First-principles data

## VSnO4 [Pnc2]
DFT (LDA) results
total magnetic moment per atom: 0.17 μ_B/atom

## ordered Hf0.25Zr0.75S2 [P1]
DFT (PBE) results
directionally averaged hole effective mass (harmonic mean): 0.483 m0

## KMgLuN2 [P-4m2], under an applied pressure of 3 GPa
DFT (PBE) results
directionally averaged hole effective mass (harmonic mean): 1.944 m0

## ordered Ge0.75Si0.25 [P-4m2]
DFT (PBEsol) results
cell volume per atom: 22.2 Å³/atom

## InGa3Sb2N6 [P3m1]
PET-OMAD-S (machine-learned potential) results
cell volume per atom: 14.1 Å³/atom

## MgVPCl [P4/mmm]
r²SCAN+rVV10 results
remark: doubtful
N(E) within ~0.4 eV of E_F: 0.359 states/eV per atom

## MoS2, sheet, +0.8% uniaxial strain in its plane, at right angles to a shortest lattice vector
GFN1-xTB (tight binding) results
total energy per atom referenced to zero strain: 0.483 meV/atom
uniaxial stress as force per unit width (positive for tension): 0.614 N/m

## MgZn3Cd2O6 [Cm], -2% biaxial strain in the (100) plane
DFT (PBE) results
distance from cadmium to the furthest atom in its first coordination sphere: 2.231 Å
strain perpendicular to the (100) plane: 2.328 %

## ordered Hf0.5Zr0.5N [P4mm], +2% (001) biaxial strain
WC results
remark: doubtful
N(E) within ~0.4 eV of E_F: 0.318 states/eV per atom

## LiBiTi2O6 [P4/mmm]
DFT (PBE) results
formation enthalpy: -2.33 eV atom⁻¹

## Zr3VCN3 [Amm2]
DFT (PBE) results
total magnetic moment per atom: 0.10 μ_B/atom

## Sn3TiS2Se6 [P-3m1]
PET-OMAD-S+D3(BJ) (machine-learned potential) results
bulk modulus B_0: 49 GPa